Simulation summary

Formula, System, Theory, Remark, Isotropic part of the ⁴⁷Ti hyperfine tensor [MHz], A_dip(⁴⁷Ti) (A∥ = A_iso + 2A_dip) [MHz]
anatase (titanium dioxide), "Al(Ti)-F(O) pair, charge +1, spin 1/2, about C1 symmetry, nucleus: Ti with 6 O at 1.84 to 2.07 Å, 2.07 Å from the atom with the most spin", r2SCAN on HSE06 geometries, "a lower, rearranged state exists; in a test radical the isotropic part was over 25% off the all-electron value", 5.00, -0.25